When 1.0×10²¹ cm⁻³ Al-doped SiC (polytype 4H, P63mc, C-site dopant fraction 2.08%) (periodic array of neutral dopants, site beside 4 Si (hexagonal), at the undoped r2SCAN lattice, site symmetry 3m, no spin-orbit coupling) is calculated with LAK on r²SCAN geometries (remark: not checked against measurements; another form is close in energy, and other methods may prefer it; the valence band edge is ill-defined), the calculated mean energy of the in-gap dopant band (majority spin, VBM = 0) is 0.87 eV, the calculated minimum energy E_min of the impurity-derived majority-spin gap states (vs. VBM) is 0.78 eV, the calculated top of the spin-up (majority) in-gap impurity band, referenced to the valence band top is 0.96 eV, the in-gap impurity band filling (majority spin) is 100 %, the projection of the spin-up (majority) in-gap impurity band onto the Al atom is 20 % and the contribution of the atoms neighboring Al to the majority-spin in-gap impurity band is 30 %.

When diamond (Fd-3m) with N on 1.56% of the C sites (2.8×10²¹ cm⁻³) (periodic array of neutral dopants, at the undoped r2SCAN lattice, site symmetry 3m, no spin-orbit coupling) is calculated with LAK on r²SCAN geometries (remark: not checked against measurements), the calculated mean energy of the in-gap dopant band (majority spin, VBM = 0) is 2.41 eV, the calculated minimum energy E_min of the impurity-derived majority-spin gap states (vs. VBM) is 2.01 eV, the calculated top of the spin-up (majority) in-gap impurity band, referenced to the valence band top is 2.56 eV, the in-gap impurity band filling (majority spin) is 100 %, the projection of the spin-up (majority) in-gap impurity band onto the N atom is 27 % and the contribution of the atoms neighboring N to the majority-spin in-gap impurity band is 48 %.

When F-43m 3C-SiC with 0.926% In occupancy of the Si site (4.5×10²⁰ cm⁻³) (periodic array of neutral dopants, at the undoped r2SCAN lattice, no spin-orbit coupling) is calculated with TASK on r²SCAN geometries (remark: not checked against measurements; its carriers are neither clearly free nor bound; the valence band edge is ill-defined), the calculated mean energy of the in-gap dopant band (majority spin, VBM = 0) is 0.06 eV, the calculated minimum energy E_min of the impurity-derived majority-spin gap states (vs. VBM) is 0.03 eV, the calculated top of the spin-up (majority) in-gap impurity band, referenced to the valence band top is 0.11 eV, the in-gap impurity band filling (majority spin) is 71 %, the projection of the spin-up (majority) in-gap impurity band onto the In atom is 8 % and the contribution of the atoms neighboring In to the majority-spin in-gap impurity band is 20 %.

When C2/m β-Ga₂O₃ with 8.33% Ta-for-Ga substitution (3.2×10²¹ dopants per cm³) (periodic array of neutral dopants, site beside 6 O, at the undoped r2SCAN lattice, no spin-orbit coupling) is calculated with HSE06 on r²SCAN geometries (remark: not checked against measurements; dopant states pin the Fermi level, so the carrier count is an estimate), the calculated mean energy of the in-gap dopant band (majority spin, VBM = 0) is 4.04 eV, the calculated minimum energy E_min of the impurity-derived majority-spin gap states (vs. VBM) is 3.78 eV, the calculated top of the spin-up (majority) in-gap impurity band, referenced to the valence band top is 4.14 eV, the in-gap impurity band filling (majority spin) is 100 %, the projection of the spin-up (majority) in-gap impurity band onto the Ta atom is 78 % and the contribution of the atoms neighboring Ta to the majority-spin in-gap impurity band is 10 %.

When 1.0×10²¹ cm⁻³ Ga-doped SiC (polytype 4H, P63mc, C-site dopant fraction 2.08%) (periodic array of neutral dopants, site beside 4 Si (hexagonal), at the undoped r2SCAN lattice, site symmetry 3m, no spin-orbit coupling) is calculated with HSE06 on r²SCAN geometries (remark: not checked against measurements; another form is close in energy, and other methods may prefer it; the valence band edge is ill-defined), the calculated mean energy of the in-gap dopant band (majority spin, VBM = 0) is 0.69 eV, the calculated minimum energy E_min of the impurity-derived majority-spin gap states (vs. VBM) is 0.61 eV, the calculated top of the spin-up (majority) in-gap impurity band, referenced to the valence band top is 0.80 eV, the in-gap impurity band filling (majority spin) is 100 %, the projection of the spin-up (majority) in-gap impurity band onto the Ga atom is 29 % and the contribution of the atoms neighboring Ga to the majority-spin in-gap impurity band is 24 %.

We ran TASK on r²SCAN+rVV10 geometries on the 2H polytype of MoSe₂ (P63/mmc) with bromine replacing 6.25% of the selenium (2.0×10²¹ dopant atoms per cm³) (bulk layered crystal, periodic array of neutral dopants, at the undoped r2SCAN+rVV10 lattice, no spin-orbit coupling) (remark: not checked against measurements; its carriers are neither clearly free nor bound) and found that its calculated mean energy of the in-gap dopant band (majority spin, VBM = 0) is 1.01 eV, its calculated minimum energy E_min of the impurity-derived majority-spin gap states (vs. VBM) is 0.65 eV, its calculated top of the spin-up (majority) in-gap impurity band, referenced to the valence band top is 1.41 eV, its in-gap impurity band filling (majority spin) is 82 %, its projection of the spin-up (majority) in-gap impurity band onto the Br atom is 7 % and its contribution of the atoms neighboring Br to the majority-spin in-gap impurity band is 79 %.

When SnO₂ (tetragonal, P42/mnm) with 4.17% W occupancy of the Sn site (1.1×10²¹ cm⁻³) (periodic array of neutral dopants, at the undoped r2SCAN lattice, no spin-orbit coupling) is calculated with LAK on r²SCAN geometries (remark: not checked against measurements; dopant states pin the Fermi level, so the carrier count is an estimate), the calculated mean energy of the in-gap dopant band (majority spin, VBM = 0) is 1.67 eV, the calculated minimum energy E_min of the impurity-derived majority-spin gap states (vs. VBM) is 1.67 eV, the calculated top of the spin-up (majority) in-gap impurity band, referenced to the valence band top is 1.68 eV, the in-gap impurity band filling (majority spin) is 100 %, the projection of the spin-up (majority) in-gap impurity band onto the W atom is 72 % and the contribution of the atoms neighboring W to the majority-spin in-gap impurity band is 9 %.

When C2/m β-Ga₂O₃ with 8.33% Ce-for-Ga substitution (3.2×10²¹ dopants per cm³) (periodic array of neutral dopants, site beside 6 O, at the undoped r2SCAN lattice, no spin-orbit coupling) is calculated with HSE06 on r²SCAN geometries (remark: not checked against measurements; the valence band edge is ill-defined), the calculated mean energy of the in-gap dopant band (majority spin, VBM = 0) is 3.63 eV, the calculated minimum energy E_min of the impurity-derived majority-spin gap states (vs. VBM) is 3.62 eV, the calculated top of the spin-up (majority) in-gap impurity band, referenced to the valence band top is 3.64 eV, the in-gap impurity band filling (majority spin) is 100 %, the projection of the spin-up (majority) in-gap impurity band onto the Ce atom is 98 % and the contribution of the atoms neighboring Ce to the majority-spin in-gap impurity band is 1 %.

We ran r2SCAN meta-GGA on hexagonal ZnO (P63mc) with Mo substituting for 2.78% of the Zn atoms (1.2×10²¹ cm⁻³) (periodic array of neutral dopants, at the undoped r2SCAN lattice, site symmetry 3m, no spin-orbit coupling) (remark: not checked against measurements) and found that its calculated mean energy of the in-gap dopant band (majority spin, VBM = 0) is 0.92 eV, its calculated minimum energy E_min of the impurity-derived majority-spin gap states (vs. VBM) is 0.90 eV, its calculated top of the spin-up (majority) in-gap impurity band, referenced to the valence band top is 0.95 eV, its in-gap impurity band filling (majority spin) is 100 %, its projection of the spin-up (majority) in-gap impurity band onto the Mo atom is 69 % and its contribution of the atoms neighboring Mo to the majority-spin in-gap impurity band is 20 %.

When heavily nitrogen-doped 3C-SiC (F-43m, doping concentration 1.8×10²¹ cm⁻³, 3.7% Si-site substitution) (periodic array of neutral dopants, at the undoped r2SCAN lattice, site symmetry 3m, no spin-orbit coupling) is calculated with HSE06 on r²SCAN geometries (remark: not checked against measurements; the valence band edge is ill-defined), the calculated mean energy of the in-gap dopant band (majority spin, VBM = 0) is 0.96 eV, the calculated minimum energy E_min of the impurity-derived majority-spin gap states (vs. VBM) is 0.54 eV, the calculated top of the spin-up (majority) in-gap impurity band, referenced to the valence band top is 1.30 eV, the in-gap impurity band filling (majority spin) is 100 %, the projection of the spin-up (majority) in-gap impurity band onto the N atom is 34 % and the contribution of the atoms neighboring N to the majority-spin in-gap impurity band is 33 %.

We ran r2SCAN meta-GGA on heavily boron-doped 3C-SiC (F-43m, doping concentration 1.8×10²¹ cm⁻³, 3.7% C-site substitution) (periodic array of neutral dopants, at the undoped r2SCAN lattice, no spin-orbit coupling) (remark: not checked against measurements; its carriers are neither clearly free nor bound; the valence band edge is ill-defined) and found that its calculated mean energy of the in-gap dopant band (majority spin, VBM = 0) is 0.15 eV, its calculated minimum energy E_min of the impurity-derived majority-spin gap states (vs. VBM) is 0.00 eV, its calculated top of the spin-up (majority) in-gap impurity band, referenced to the valence band top is 0.36 eV, its in-gap impurity band filling (majority spin) is 86 %, its projection of the spin-up (majority) in-gap impurity band onto the B atom is 18 % and its contribution of the atoms neighboring B to the majority-spin in-gap impurity band is 17 %.

We ran TASK on r²SCAN+rVV10 geometries on Cl-substituted 2H-WS₂ (P63/mmc, 1% of S replaced, N_Cl = 3.7×10²⁰ cm⁻³) (bulk layered crystal, periodic array of neutral dopants, at the undoped r2SCAN+rVV10 lattice, no spin-orbit coupling) (remark: not checked against measurements; its carriers are neither clearly free nor bound) and found that its calculated mean energy of the in-gap dopant band (majority spin, VBM = 0) is 1.31 eV, its calculated minimum energy E_min of the impurity-derived majority-spin gap states (vs. VBM) is 1.23 eV, its calculated top of the spin-up (majority) in-gap impurity band, referenced to the valence band top is 1.36 eV, its in-gap impurity band filling (majority spin) is 47 %, its projection of the spin-up (majority) in-gap impurity band onto the Cl atom is 7 % and its contribution of the atoms neighboring Cl to the majority-spin in-gap impurity band is 50 %.

We ran HSE06 on r²SCAN geometries on C2/m β-Ga₂O₃ with 4.17% Ta-for-Ga substitution (1.6×10²¹ dopants per cm³) (periodic array of neutral dopants, site beside 6 O, at the undoped r2SCAN lattice, no spin-orbit coupling) (remark: not checked against measurements) and found that its calculated mean energy of the in-gap dopant band (majority spin, VBM = 0) is 3.65 eV, its calculated minimum energy E_min of the impurity-derived majority-spin gap states (vs. VBM) is 3.57 eV, its calculated top of the spin-up (majority) in-gap impurity band, referenced to the valence band top is 3.70 eV, its in-gap impurity band filling (majority spin) is 100 %, its projection of the spin-up (majority) in-gap impurity band onto the Ta atom is 78 % and its contribution of the atoms neighboring Ta to the majority-spin in-gap impurity band is 10 %.

When SnO₂ (tetragonal, P42/mnm) with 6.25% Bi occupancy of the Sn site (1.7×10²¹ cm⁻³) (periodic array of neutral dopants, at the undoped r2SCAN lattice, no spin-orbit coupling) is calculated with LAK on r²SCAN geometries (remark: not checked against measurements; its carriers are neither clearly free nor bound), the calculated mean energy of the in-gap dopant band (majority spin, VBM = 0) is 1.45 eV, the calculated minimum energy E_min of the impurity-derived majority-spin gap states (vs. VBM) is 0.97 eV, the calculated top of the spin-up (majority) in-gap impurity band, referenced to the valence band top is 1.59 eV, the in-gap impurity band filling (majority spin) is 99 %, the projection of the spin-up (majority) in-gap impurity band onto the Bi atom is 31 % and the contribution of the atoms neighboring Bi to the majority-spin in-gap impurity band is 49 %.

We ran TASK on r²SCAN geometries on GaAs (F-43m) with C on 6.25% of the Ga sites (1.4×10²¹ cm⁻³) (periodic array of neutral dopants, at the undoped r2SCAN lattice, no spin-orbit coupling) (remark: not checked against measurements; its carriers are neither clearly free nor bound) and found that its calculated mean energy of the in-gap dopant band (majority spin, VBM = 0) is 1.28 eV, its calculated minimum energy E_min of the impurity-derived majority-spin gap states (vs. VBM) is 0.56 eV, its calculated top of the spin-up (majority) in-gap impurity band, referenced to the valence band top is 1.46 eV, its in-gap impurity band filling (majority spin) is 64 %, its projection of the spin-up (majority) in-gap impurity band onto the C atom is 19 % and its contribution of the atoms neighboring C to the majority-spin in-gap impurity band is 35 %.

When heavily boron-doped 3C-SiC (F-43m, doping concentration 1.5×10²¹ cm⁻³, 3.12% C-site substitution) (periodic array of neutral dopants, at the undoped r2SCAN lattice, no spin-orbit coupling) is calculated with LAK on r²SCAN geometries (remark: not checked against measurements; its carriers are neither clearly free nor bound; the valence band edge is ill-defined), the calculated mean energy of the in-gap dopant band (majority spin, VBM = 0) is 0.11 eV, the calculated minimum energy E_min of the impurity-derived majority-spin gap states (vs. VBM) is -0.08 eV, the calculated top of the spin-up (majority) in-gap impurity band, referenced to the valence band top is 0.25 eV, the in-gap impurity band filling (majority spin) is 85 %, the projection of the spin-up (majority) in-gap impurity band onto the B atom is 15 % and the contribution of the atoms neighboring B to the majority-spin in-gap impurity band is 15 %.